Simulation summary

When Al4PAs3 (P-4m2) (+1% biaxial strain in the (001) plane) is calculated with PBEsol, the calculated bandgap is 1.24 eV.

When the lanthanum bismuth oxide LaBiO4 (I4_1/a) is calculated with LDA, the electron effective mass is 0.41 m0.

When the Mo-Co compound MoCo (P4/mmm) is calculated with PBEsol (remark: without LO-TO splitting), the maximum zone-center phonon frequency (no LO-TO splitting) is 237 cm-1.

We ran r²SCAN on the Mn-V-Co-Ga compound MnVCo6Ga4 (C2/m) (remark: doubtful) and found that its density is 8.740 g cm⁻³, its mean NN distance is 2.446 Å, its length of lattice vector a is 8.091 Å, its lattice parameter b is 5.743 Å, its lattice parameter c is 6.379 Å and its β (conventional cell) is 108.8 °.

We ran HSE06 on the cesium rubidium osmium oxide CsRbOsO4 (I-4) and found that its calculated bandgap is 2.64 eV.

We ran MACE-MPA-0+D3(BJ) (machine-learned potential) on the cesium cadmium antimonide CsCdSb (P6_3/mmc) and found that its volume is 39.7 A^3/atom.

When the Fe-Cu-In compound FeCu4In (F-43m) is calculated with r²SCAN (remark: not the ground state), the enthalpy of formation is 0.14 eV/atom.

We ran PBEsol on the Ba-La-Ir compound BaLaIr (P3m1) and found that its calculated bandgap is 0.00 eV.

When the hafnium tin platinum selenide HfSnPtSe6 (R3) (under 1.5 GPa pressure) is calculated with HSE06+D3(BJ), the calculated bandgap is 0.88 eV.

We ran PBEsol on InScB2N4 (I-42m) (remark: doubtful) and found that its direction-averaged hole mass mh (harmonic mean) is 1.416 m0.

We ran TASK on rock-salt VC (Fm-3m) and found that its electronic density of states near the Fermi level (within about 0.2 eV) is 0.503 states/eV per atom and its average electron speed at the Fermi level is 5.217 10⁵ m/s.

We ran HSE06 on Fr2AsIBr4 (I4mm) (cell parameters taken from Fr2PIBr4) and found that its calculated bandgap is 3.31 eV.

When MgZn2CdTe4 (Pm) is calculated with PET-MAD-S 1.6 (machine-learned potential), the incompressibility is 41 GPa.

We ran HSE12s+SOC on Ti2SnS5Se (P3m1) and found that its calculated Eg (direct) is 0.528 eV.

When La2O2Te (I4/mmm) (uniaxial [110] strain of +0.75%) is calculated with r²SCAN, the E_strain is 0.455 meV atom⁻¹ and the tension-positive uniaxial stress is 0.948 GPa.

We ran LDA on the W-Pt compound WPt5 (P-62m) (uniaxial [1-100] strain of +1%) and found that its calculated bandgap is 0.00 eV.

When the hafnium vanadium tungsten oxide HfV2WO10 (P4) is calculated with PET-OMat-S (machine-learned potential), the volume is 14.0 A^3/atom.

When the lanthanum cobalt phosphide LaCoP (I4_1md) is calculated with PET-OMat-S (machine-learned potential) (remark: without LO-TO splitting), the maximum zone-center phonon frequency (no LO-TO splitting) is 318 cm-1.

We ran PBEsol on the copper gallium bismuth telluride CuGa3Bi2Te2 (P-4m2) and found that its elastic tensor component C44 is 28.91 GPa, its Poisson's ratio from the Hill-averaged bulk and shear moduli is 0.300, its polycrystalline P-wave velocity is 3.380 km s⁻¹, its polycrystalline shear wave velocity is 1.807 km s⁻¹ and its Debye temperature from elastic constants is 195.1 K.

When the potassium indium hydride K2InH5 (P4/mmm) is calculated with r²SCAN+D3(BJ) (remark: without LO-TO splitting), the maximum zone-center phonon frequency (no LO-TO splitting) is 1467 cm-1.

When SrTiSi2O7 (Cmcm) (uniaxial [001] strain of +1.5%) is calculated with r²SCAN+D3(BJ)-ATM, the E_strain is 2.274 meV atom⁻¹ and the tension-positive uniaxial stress is 3.935 GPa.

When HfPbGe2O8 (Pmmm) is calculated with vdW-DF3-opt1, the electron effective mass is 0.19 m0.

When Pd3TeS4Se (R3) is calculated with rVV10, the enthalpy of formation is -0.29 eV/atom.

We ran TASK on B4P3Sb (Amm2) (uniaxial [100] strain of +0.75%) and found that its calculated Eg (direct) is 0.817 eV.